Computed values

CAM-B3LYP gives GaInAl2N4 in C2/m a calculated E_gap of 6.43 eV. SCAN0 predicts that In2Al4P3Sb3 in P3m1 (ε_biax = -2% in the (0001) plane) has a calculated E_gap of 1.00 eV. TASK predicts that ZrNiSi in P63mc has a calculated E_gap of 0.00 eV. DFT-HSE06 gives tetragonal Cr2B (under uniaxial strain of +1% in the [001] direction) a calculated E_gap of 0.00 eV. As measured, unstrained Cr2B (tetragonal, I4/mcm) has a band gap of 0 eV (metallic, no gap). OFR2 predicts that RbAsBr4 in C2 has a calculated E_gap of 2.40 eV. HSE06+D3(BJ) predicts that V2TiReS8 in Pmm2 (Pmm2-ordered, unlike-pair fraction 0%) has a calculated E_gap of 0.00 eV. PBEsol+SOC predicts that Mg4RuAg3 in P4/mmm has a calculated E_gap of 0.00 eV. MS-PBEl predicts that Ba2IrN6 in Fm-3m (in the unit cell of Ba2IrO6) has a calculated E_gap of 0.00 eV. DFT-HSE06 predicts that Fr2NiF6 in Fm-3m (ε_biax = -0.75% in the (001) plane) has a calculated E_gap of 4.43 eV. DFT-r2SCAN gives ScCr2AlO6 in R3 (under uniaxial strain of +1.6% in the [0001] direction) a calculated E_gap of 2.49 eV. DFT-r2SCAN gives Ga4Al3N3As4 in Imm2 (+1% biaxial strain in the (010) plane) a calculated E_gap of 0.17 eV. GW (G₀W₀@r2SCAN) gives Cu3AuS2 in R32 (+1.5% uniaxial strain along [0001]) (remark: doubtful: the step to a band edge, which was taken from another method's bands, may not hold here) a calculated E_gap of 1.47 eV. WC predicts that Ag2CuAl3 in P4/mmm has a calculated E_gap of 0.00 eV. HSE12+SOC predicts that CaSnS3 in Cmcm (in the unit cell of SrSnS3) has a calculated E_gap of 1.52 eV. In the lab, CaSnS3 (orthorhombic, Pnma) shows a band gap of 1.72 eV (film). DFT-r2SCAN predicts that Zr3Sc3Rh4In6 in Amm2 (at 8 GPa) has a calculated E_gap of 0.00 eV. DFT-HSE06 gives V4TiC5 in R-3m (-1% biaxial strain in the (0001) plane) a calculated E_gap of 0.00 eV.